| crystal | symmetry | method | remark | result |
|---|---|---|---|---|
| La₂MgTiO₆ | P2₁/c | the RPA on formation and cohesion (on r²SCAN's orbitals) | from hcp Ti | ΔEf^RPA -3.51 eV atom⁻¹ |
| CdBeGe2N4 | I-4 | r²SCAN | - | net spin moment 0.00 Bohr magnetons per atom |
| Sm₂PtGe₂ | C2/m | r²SCAN | - | compression modulus 97 GPa |
| LiNb2O5 | P1 | the RPA on the volume (on r²SCAN's orbitals) | - | RPA equilibrium volume 11.51 Å³ per atom |
| Ni₂Ga₂Si | P3̄m1 | r²SCAN | - | mass per unit volume 7.27 g/cm3; energy above the convex hull of competing phases 22 meV/atom; E_coh 4.33 eV atom⁻¹; N(EF) 0.24 per eV per atom |
| AgZn2GaS4 | I-42m | derived from G0W0 from HSE06 | - | Eg(G0W0) − Eg(HSE06) 0.48 eV |
| hexagonal antiperovskite Ba3SbN | P63/mmc | G0W0 with spin-orbit coupling | - | calculated band-gap energy 1.41 eV |
| PbPr₂Si₂S₈ | Cc | HSE06 | 4f levels left out | calculated min. direct gap 3.26 eV; calculated band gap in the presence of spin-orbit coupling 2.94 eV |